Computed values

| Compound | Symmetry | Case | Method | Remark | Result |
|---|---|---|---|---|---|
| adsorbate-free W(110) | - | reaction BCl3 → BCl2* + Cl* (dissociative adsorption), 1.13 nm² cell | transition-state theory on RPBE//r2SCAN+rVV10 | r2SCAN+rVV10 missed its lab check on barriers | log10 of the rate constant in s⁻¹ from the adsorbed state at 100 °C 11.4; log10 of the rate constant in s⁻¹ from the adsorbed state at 200 °C 11.8 |
| silanol-terminated SiO2 (α-cristobalite, (101) face) with 4.9 single ≡Si–OH sites per nm² | - | C atom (in C6H20Hf2N3O3; bonded to 3 H and N; one of 6 alike) of the adsorbed product of the step Hf-O-H* + Hf(NMe2)4 → Hf-O-Hf(NMe2)3* + HNMe2 (earlier: HfCl4 binds at O-H and loses Cl as HCl, then H2O replaces the grafted group's Cl with OH, releasing HCl (three times)), coverage 0.61 per nm² | r2SCAN ΔSCF on r2SCAN+rVV10 geometries | not checked against measurements; the product may have lower forms | shift of the carbon 1s binding energy from that of carbon bonded to 3 H and one N in tetrakis(dimethylamino)hafnium vapour -0.25 eV; initial-state term of ΔEB(C 1s), referenced to C coordinated to 3 H and N in the free Hf(NMe₂)₄ molecule 0.38 eV; screening contribution ΔE_scr to the C 1s XPS shift from C with 3 H and one N as nearest neighbours in Hf(NMe2)4 vapour -0.63 eV |
| methylcyclopentadienyl (MeCp) adlayer on the (111) face of iridium | - | 1.03 nm² cell | r2SCAN+rVV10//rev-vdW-DF2 | not checked against measurements; a forced packing, past saturation | ΔEf per adsorbate at 3.9 nm^-2 vs. CH4(g) and H2(g), mean 5.94 eV |
| amorphous In-Ga-Zn oxide (In:Ga:Zn = 4:1:1) | - | O atom (neighbours Ga at 1.88 Å (which has 5 O), Ga at 1.94 Å (5 O), Zn at 2.13 Å (6 O), In at 2.49 Å (6 O)), defect-free, quenched sample 2, 1 eV broadening, energy scale calibrated to ZnO's measured peak | r2SCAN with half a core hole | not checked against measurements; a learned potential made the glass | absolute height of the 1st of 3 peaks in the oxygen K-edge absorption spectrum 1.51 Mb; cross section at the 2nd of 3 maxima in the O K-edge NEXAFS 0.79 Mb; σ_peak (O K-edge XAS, peak 3 of 3) 0.47 Mb |
| cleavage of the CrCl2–Cl bond in gas-phase CrCl3 | - | - | CCSD(T)//ωB97X-D3(BJ) | not checked against measurements; some of this molecule's thresholds have a large triples correction | bond dissociation energy (BDE) at 0 K 2.93 eV |
| bare CoSi2(111), ending in a Si-Co-Si trilayer | - | surface Co atom (bonded to 6 Si, and to N of the adsorbate; 0.5 Å below the adsorbate-free surface's top heavy atom; one of 2 alike) beside reacted NF3 (split into N (on Co and Si) and 3 × F (on Si)), coverage 0.91 per nm² | RPBE ΔSCF on r2SCAN+rVV10 geometries | its lab check passed, but had no case like this; other products may be lower | cobalt 2p3/2 core-electron binding energy shift (ΔCEBE) from the same level in the substrate -0.37 eV |
| threefold-coordinated Si atom with one dangling bond and three N neighbours, near the interface between Si3N4 and the polar faces of GaN | - | 1.0 Å into the amorphous Si3N4 from interface 2, the N face, (000-1), of GaN against Si3N4, total charge 0, reaction: Si• + H2 → Si-H + H | LC-ωPBE | one path at one site in one model; not checked against measurements | ΔE‡ (forward) 0.59 eV |
| HF-induced Ta–N bond rupture in the oxidized tantalum nitride surface model TaO(OH)2-NHTaO(OH)2 under aqueous conditions | - | 3 further explicit waters, etchant at 1 mol/L, a path on which the metal first binds the new group | ωB97M-V/SMD//B3LYP-D4 | this method missed its lab check; B3LYP-D4 and ωB97M-V disagree, so the saddle may be misplaced; a lower path may exist; the metal has fewer neighbors than in many solids, so may react far more easily than its film; the metal may hold too few waters; ωB97M-V's barriers on metals are below measured ones; forms with a further bridge, which can be much lower, were left out | gas-phase electronic contribution to the activation free energy at 25 °C 171.9 kJ mol⁻¹; continuum solvation contribution to ΔG‡ at 25 °C 3.2 kJ mol⁻¹; zero-point correction to the Gibbs free energy barrier at 25 °C -17.3 kJ mol⁻¹; thermal contribution to the activation enthalpy (excluding zero-point energy) at 25 °C 6.5 kJ mol⁻¹; entropy correction (-TΔS) to the Gibbs activation energy at 25 °C -17.7 kJ mol⁻¹ |
| aqueous conversion of [Fe(C4H3O6)(H2O)3] (octahedral, sextet, ligand bound by 1 alcohol O and 2 carboxyl O, protonated at alcohol O) to [Fe(C4H4O6)(OH)(H2O)2] (octahedral, sextet, ligand bound by 1 alcohol OH and 2 carboxyl O, protonated at alcohol O and coordinated alcohol O) | - | balanced by liquid water; ligand, in any protonation state: L-tartrate | PBE0-D3(BJ)/SMD//B3LYP-D4 with no outer waters | not checked against measurements | Gibbs energy change under standard-state conditions at 25 °C 11.3 kJ mol⁻¹ |
| monoclinic gallium sesquioxide | - | Si at the Ga position adjacent to an interstitial H atom, charge 0, on the Ga site with 4 O at 1.84 to 1.87 Å, atom: Si with 1 H at 1.55 Å and 4 O at 1.70 to 1.75 Å, part of the defect | HSE06 ΔSCF on r2SCAN geometries | such values missed their lab check; the frozen core may make Si's shifts 10 to 20% too large | Si 2p XPS chemical shift vs. Si on the Ga site (q = +1) -0.88 eV |
| Ge | Fd-3m | interstitial H at the Lomer edge dislocation, Burgers vector 1/2⟨110⟩, line along ⟨110⟩, glide plane (001), core structure: 5/7 ring, one defect per 16.1 Å of line | dielectric-dependent r2SCAN hybrid on r2SCAN geometries | the same calculation in r2SCAN missed its lab check in Si; an electronic state is unsure; the crystal between the cell's cores is strongly sheared | binding energy to the dislocation, positive if they attract, Fermi level 12% of the way up the gap, charge 0 at the core and +1 in the bulk 0.65 eV |
| aqueous [Ru(C3H2O4)(H2O)4]⁺ ion | - | octahedral, doublet, ligand bound by 2 carboxyl O; ligand, in any protonation state: malonate | ωB97M-V/SMD//B3LYP-D4 with no outer waters | - | ε_HOMO -9.666 eV; LUMO energy (may be a diffuse state) -1.227 eV; ΔG_solv (implicit solvent) -530.4 kJ mol⁻¹; dipole moment relative to the centre of mass 25.05 D |